Calculated properties

Compound  Space group  Case  Method  Result  experiment
ZnMn3TeO10  P4_2nm, No. 102  -  r2SCAN+U  density 5.76 g/cm³  -
DyLuCu2O4  P2/m, No. 10  -  optB86b-vdW  density 7.32 g/cm³; signed distance to the hull of all other phases (positive above) 22 meV per atom  -
palladium(IV) oxide  Pnnm, No. 58  -  r2SCAN+rVV10  density 6.93 g/cm³; signed distance to the hull of all other phases (positive above) 27 meV per atom; atomization energy per atom 3.86 eV atom⁻¹  PdO2 (rutile, P42/mnm): density 7.44 g/cm³ (powder, pycnometric)
CuV2O6  C2/c  -  r2SCAN+U  density 4.32 g/cm³; signed distance to the hull of all other phases (positive above) 6 meV per atom  -
CeNiGa  Pnma, No. 62  -  r2SCAN  density 8.10 g/cm³; signed distance to the hull of all other phases (positive above) 26 meV per atom; atomization energy per atom 4.40 eV atom⁻¹; N(E_F) 1.18 per eV per atom  -
Zr3Te2  I4/mmm, No. 139  -  LDA  density 7.40 g/cm³; signed distance to the hull of all other phases (positive above) 88 meV per atom; N(E_F) 0.59 per eV per atom  -
scandium(III) oxide  Pnma, No. 62  spin-unpolarized  r2SCAN  density 4.07 g/cm³; atomization energy per atom 7.07 eV atom⁻¹  Sc2O3 (Ia-3): cohesive energy 7.07 eV per atom (heats of formation); Sc2O3 (cubic, Ia-3): density 3860 kg/m³
Zr3CS4  R-3m  -  r2SCAN  density 4.19 g/cm³; signed distance to the hull of all other phases (positive above) 137 meV per atom; atomization energy per atom 6.08 eV atom⁻¹; N(E_F) 0.08 per eV per atom  -
Ti10Bi3O5  C2/m, No. 12  -  r2SCAN  density 6.72 g/cm³; atomization energy per atom 5.35 eV atom⁻¹; N(E_F) 0.421 per eV per atom  -
CaB6  Pm-3m  -  r2SCAN  density 2.46 g/cm³; signed distance to the hull of all other phases (positive above) -142 meV per atom; N(E_F) 0.02 per eV per atom  density 2.43 g/cm³ (288 K)
Hf17Ge18  P2_1, No. 4  -  PBEsol  density 11.34 g/cm³; signed distance to the hull of all other phases (positive above) 41 meV per atom; N(E_F) 0.32 per eV per atom  -
Ba3Ti2O5Br2  I4/mmm, No. 139  -  r2SCAN+rVV10  density 5.71 g/cm³; signed distance to the hull of all other phases (positive above) 73 meV per atom; atomization energy per atom 5.83 eV atom⁻¹; N(E_F) 0.16 per eV per atom  -